Crystal, Space group, System, Theory, Remark, Result, experiment
(10-11)-oriented Ta3Nb3Sn2 surface, R32, -, DFT-r2SCAN, -, surface energy γ 2.1 J m⁻², -
(0001)-oriented ZrNbGa surface, P6_3/mmc, -, DFT-r2SCAN, -, surface energy γ 2.1 J m⁻², -
α-MnO2, -, start: r²SCAN, G0W0@r2SCAN, -, r2SCAN+G0W0 band gap 2.21 eV; G0W0/r2SCAN lowest spin-allowed direct bandgap 2.37 eV; CBM exchange splitting ΔEex (G₀W₀/r²SCAN) 0.00 eV; spin splitting ΔE_VBM (G₀W₀/r²SCAN) 0.00 eV, band gap 1.3 eV (α)
PbBrCl, Pnma, -, r2SCAN+rVV10, -, calculated VBM–CBM gap 3.9 eV, -
Mg3IrO6, R-3, -, DFT-r2SCAN, -, ΔHf -2.1 eV/atom, -
CsCuScS3, Cmcm, -, r2SCAN+rVV10, -, bulk modulus B 37 GPa, -
Ga3PSe3, Pmn2_1, -, "HSE06 with spin-orbit coupling where it matters, at 300 K", -, hole density-of-states effective mass (HSE06) 1.72 m_0; density of states effective mass for electrons mde with the HSE06 hybrid functional 0.18 m_0, -
(302)-oriented BaY2S4 surface, Pnma, -, DFT-r2SCAN, -, surface energy γ 0.8 J m⁻², -
WSe2, R3m, -, G0W0@r2SCAN, -, G0W0 onset of fast impact ionisation for electrons 3.95 eV; calculated G0W0 quasiparticle gap used in the ionisation rate calculation 1.20 eV; fast impact ionisation onset E_onset for holes (G₀W₀) 4.4 eV; G_0W_0 lifetime τe at E − E_CBM = 15 eV 0.55 fs, "WSe2 (2H): band gap 1.2 eV (indirect, bulk)"
Mo5Mn, P4/mmm, "double counting: fixed, bands: r2scan, kelvin: 600", "r2SCAN+DMFT at 600 K with a fixed double counting, paramagnetic, with an assumed rate for phonons", with mostly assumed scattering, ρ(T = 600 K) calculated within DMFT 32.8 μΩ·cm, -
(101)-oriented Pb2PtO6 surface, P4_2/mnm, -, DFT-r2SCAN, -, surface energy γ 1.1 J m⁻², -
LiHfSe2, P-3m1, -, DFT-r2SCAN, -, bulk modulus B 58 GPa, -
Y2ZrN3, I4/mmm, -, DFT-r2SCAN, -, ΔHf -1.9 eV/atom, -
Rb2CuBr5, P4/mmm, -, r2SCAN+rVV10, -, net magnetization 0.0 Bohr magnetons per atom, -
BaFeN2, Cmce, -, DFT-r2SCAN, -, bulk modulus B 88 GPa, -
Zr2NiAs, P2_1/m, -, linear response in r2SCAN, -, EPC constant λ 0.35, -